Calculated properties

- Nd₃N₂SeBr in Pnma: r2SCAN+rVV10 shifted to the HSE06 gap refractive index at 589 nm (along a) 2.63, refractive index at 589 nm (along b) 2.64, refractive index at 589 nm (along c) 2.69
- VMg₂Br₆ in C2/m: r2SCAN+U+rVV10 shifted to the HSE06 gap refractive index at 589 nm (at 35° from c) 1.86, refractive index at 589 nm (at 49° from a) 1.90, refractive index at 589 nm (along b) 1.90
- AlKCs₂P₂ in Ibam: r2SCAN+rVV10 shifted to the HSE06 gap refractive index at 589 nm (along a) 2.85, refractive index at 589 nm (along b) 2.73, refractive index at 589 nm (along c) 2.81
- TcK₂I₂Br₄ in C2/m: r2SCAN+rVV10 shifted to the HSE06 gap refractive index at 589 nm (at 15° from c) 2.40, refractive index at 589 nm (along b) 2.40, refractive index at 589 nm (at 50° from a) 2.75
- RbNa2InBr4 in P2/m: r2SCAN+rVV10 shifted to the HSE06 gap refractive index at 589 nm (along b) 1.92, refractive index at 589 nm (at 4° from a) 1.92, refractive index at 589 nm (nearly perpendicular to the ab plane) 1.96
- HfSeS in P2₁/m: r2SCAN+rVV10 shifted to the HSE06 gap refractive index at 589 nm (along c) 3.05, refractive index at 589 nm (along a) 3.75, refractive index at 589 nm (along b) 3.82
- SbAtBr₂ in C2/m: r2SCAN+rVV10 shifted to the HSE06 gap refractive index at 589 nm (at 35° from a) 2.68, refractive index at 589 nm (along b) 3.29, refractive index at 589 nm (at 50° from c) 3.31
- C₁₁H₁₃FO₄ in C2: r2SCAN+rVV10 shifted to the HSE06 gap refractive index at 589 nm (at 29° from c) 1.66, refractive index at 589 nm (along b) 1.69, refractive index at 589 nm (at 17° from a) 1.76
- KAlB14 in Imma: r2SCAN shifted to the HSE06 gap refractive index at 589 nm (along a) 2.99, refractive index at 589 nm (along b) 3.11, refractive index at 589 nm (along c) 2.95
- In₅Se₅Cl in P2₁/m: r2SCAN+rVV10 shifted to the HSE06 gap refractive index at 589 nm (along b) 3.28, refractive index at 589 nm (along c) 3.36, refractive index at 589 nm (perpendicular to the bc plane) 3.62
- RbIn2NpBr6 in R3: r2SCAN+rVV10 shifted to the HSE06 gap refractive index at 589 nm (across c) 1.93, refractive index at 589 nm (along c) 1.92
- VTaCa₂O₆ in P1̄: r2SCAN+U shifted to the HSE06 gap refractive index at 589 nm (at 21° from c) 2.11, refractive index at 589 nm (at 49° from a) 2.14, refractive index at 589 nm (at 43° from a) 2.17
- RbKTl2Te2 in P-3m1: r2SCAN shifted to the HSE06 gap + SOC refractive index at 589 nm (across c) 4.06, refractive index at 589 nm (along c) 4.28
- C₆H₁₁AlCl₂O in P1̄: r2SCAN+rVV10 shifted to the HSE06 gap refractive index at 589 nm (at 49° from b) 1.61, refractive index at 589 nm (along c) 1.62, refractive index at 589 nm (at 41° from a) 1.63
- ZnCaLi₂F₆ in R3: r2SCAN shifted to the HSE06 gap refractive index at 589 nm (across c) 1.45, refractive index at 589 nm (along c) 1.44
- VMgLa₂O₆ in P2₁/c: r2SCAN+U shifted to the HSE06 gap refractive index at 589 nm (at 4° from b) 2.13, refractive index at 589 nm (at 11° from a) 2.15, refractive index at 589 nm (at 25° from c) 2.24
- EuLi₂SiO₄ in P3₁21: r2SCAN shifted to the HSE06 gap refractive index at 589 nm (across c) 1.81, refractive index at 589 nm (along c) 1.79
- TmCaNaF₆ in P3: r2SCAN shifted to the HSE06 gap refractive index at 589 nm (across c) 1.50, refractive index at 589 nm (along c) 1.51
- VY₂O₅ in C2/c: r2SCAN+U shifted to the HSE06 gap refractive index at 589 nm (along b) 1.94, refractive index at 589 nm (along c) 1.95, refractive index at 589 nm (perpendicular to the bc plane) 2.01
- LiSO₃F in C2/m: r2SCAN+rVV10 shifted to the HSE06 gap refractive index at 589 nm (at 3° from c) 1.47, refractive index at 589 nm (nearly perpendicular to the bc plane) 1.52, refractive index at 589 nm (along b) 1.53
- K2CeAg2Se4 in C2/m: r2SCAN+rVV10 shifted to the HSE06 gap refractive index at 589 nm (nearly perpendicular to the ab plane) 2.69, refractive index at 589 nm (along b) 2.80, refractive index at 589 nm (at 7° from a) 3.24
- LuAlB₂O₆ in R3̄: r2SCAN shifted to the HSE06 gap refractive index at 589 nm (across c) 1.78, refractive index at 589 nm (along c) 1.73
- Ag₃TeS₃Br in R3m: r2SCAN+rVV10 shifted to the HSE06 gap refractive index at 589 nm (across c) 2.94, refractive index at 589 nm (along c) 2.67
- LaPrH2Cl4 in P-6m2: r2SCAN+rVV10 shifted to the HSE06 gap refractive index at 589 nm (across c) 2.03, refractive index at 589 nm (along c) 1.87